formula & symmetry & method & remark & formation energy [eV atom⁻¹] \\
\hline
TiMo2S4Te2 & P3m1 & r2SCAN+D3(BJ) & - & -0.86 \\
Al$_{5}$InN$_{5}$Sb & P3m1 & rSCAN & doubtful: it includes the strain energy of another functional's geometry & -1.30 \\
Pb$_{5}$S$_{5}$Se$_{2}$Zn$_{2}$ & Cm & r2SCAN & - & -0.67 \\
BiInSn & P-43m & PET-OMat-S (machine-learned potential) & - & 0.14 \\
Nb$_2$Ir$_2$GaBi & I$\bar{4}$2d & PBEsol & - & -0.35 \\
AgAuPd$_{2}$Sn$_{4}$ & P-3m1 & HSE06 & - & -0.35 \\
Ca2ZrPdO6 & Fm-3m & r2SCAN & - & -2.55 \\
C5H5ClIN & P21/m & r2SCAN+D3(BJ)-ATM & - & -0.17 \\
Ti$_{2}$W$_{3}$ & R-3m & PET-OMAD-S (machine-learned potential) & - & -0.07 \\
Cu$_{2}$GeMgSe$_{4}$ & I-4 & LDA & - & -0.46 \\
OSrTeZn & P6$_{3}$mc & PBEsol & - & -1.65 \\
HfSe$_{6}$SiZr & P3m1 & LAK & doubtful: it includes the strain energy of another functional's geometry & -0.44 \\